Simulation summary

With DFT (PBE), we obtain for CaZrO₃ (calcium zirconium oxide) (space group Cm) a calculated band gap of 3.09 eV. With DFT (LDA), we obtain for ZrZn₃Cs₂F₁₂ (space group R3̄m) (+2.4% isotropic strain within the (0001) plane) a calculated band gap of 3.64 eV. Calculations on GaIn₃SbAs₃ (space group R3m) (-0.5% isotropic strain within the (0001) plane) with DFT (PBE) yield a calculated band gap of 0.00 eV. With GW (G0W0 from PBE), we obtain for Cs₂O₆IBr (space group Cm) a calculated band gap of 5.20 eV.